rev-vdW-DF2 run on *CCCHO → *CHCC + *O over Mo(111) finished: d(C–O) at the transition state for the bond being cleaved = 1.96 Å, magnitude of the TS imaginary frequency with the slab atoms held fixed = 422 cm^-1, q_Bader(ads) at the TS = -2.48 e, ZPVE correction to the forward barrier height = -0.06 eV
rev-vdW-DF2 run on decomposition of adsorbed COH to adsorbed OH and adsorbed atomic carbon on the Ru(10-15) surface finished: d(C–O) at the transition state for the bond being cleaved = 1.79 Å, magnitude of the TS imaginary frequency with the slab atoms held fixed = 357 cm^-1, q_Bader(ads) at the TS = -0.82 e, ZPVE correction to the forward barrier height = -0.03 eV
rev-vdW-DF2 run on the reaction CHCO* → CHC* + O* on Ir(111) finished: d(C–O) at the transition state for the bond being cleaved = 2.00 Å, magnitude of the TS imaginary frequency with the slab atoms held fixed = 404 cm^-1, q_Bader(ads) at the TS = -0.94 e, ZPVE correction to the forward barrier height = -0.07 eV